According to HSE06 on r²SCAN+rVV10 geometries, Lu-doped wurtzite AlN with Lu on 25% of cation sites (no applied stress, one quasirandom Al36Lu12N48 supercell, lowest-energy route found for polarity inversion of 48 f.u., path unconstrained) has a computed bandgap (at the transition state) of 4.16 eV.
According to HSE06 on r²SCAN+rVV10 geometries, the P21/c monoclinic phase of Hf0.5Zr0.5O2 with Ba dopants at 6.25% of cation sites and charge-neutralizing O vacancies at 3.12% of sites (in-plane lattice fixed to the polar phase's (001) plane at +2% biaxial strain, most stable orientation of this phase, one Hf15Zr15Ba2O62 special quasirandom structure) (remark: not checked against measurements) has a computed bandgap (counting any defect levels) of 5.37 eV.
According to HSE06, P21/c monoclinic ZrO2 with 6.25% Gd and 3.12% Ce cation-site substitution and 1.56% compensating O-site vacancies (cell and ions relaxed to zero stress, single Zr29Gd2CeO63 SQS cell) (remark: not checked against measurements; 4f levels left out) has a computed bandgap (counting any defect levels) of 3.79 eV.
At the HSE06 on r²SCAN+rVV10 geometries level, layered hexagonal (held flat) Al0.75Sc0.25N with Ca on 4.17% of the cation sites and Zr on 4.17% of the cation sites (stress-free, one quasi-random Al32Sc12Zr2Ca2N48 cell) (remark: this method missed its lab check) shows a computed bandgap (counting any defect levels) of 2.80 eV.
According to r²SCAN, rock-salt AlN with 12.5% Si substitution and 4.17% compensating cation vacancies (both per cation site) (cell and ions relaxed to zero stress, single Al40Si6N48 SQS cell) (remark: the same calculation in HSE06 missed its lab check) has a computed bandgap (counting any defect levels) of 4.72 eV.
According to LDA, P21/c-phase HfO2 with an uncompensated oxygen-vacancy concentration of 1.56% of oxygen sites (clamping: polar-phase (111) plane at 0% biaxial strain, orientation: lowest in energy for this phase, cell: Hf32O63) (remark: not checked against measurements; the monoclinic phase is strongly distorted) has a computed bandgap (counting any defect levels) of 1.68 eV.
According to LDA, Sc/F co-doped SrTiO3 perovskite (1 Sc replacing Ti and 1 F replacing O per 8 f.u.) (space group Cm, lowest-energy configuration sampled, fully relaxed at zero pressure) (remark: not checked against measurements) has a computed bandgap of 1.90 eV.
At the HSE06 on r²SCAN+rVV10 geometries level, 4H-YAlO3 (space group P31c, zero stress) (remark: not checked against measurements; the 4H hexagonal cell's phonons weren't tested) shows a computed bandgap of 6.90 eV.